Crystal  Space group  System  Theory  Result
Al5InN6  Cm  -  r2SCAN meta-GGA  volume 11.2 Å³/atom
ordered Sn0.5Si0.5O2  C2  at 2 GPa  r2SCAN meta-GGA  mean electron effective mass 0.57 m_e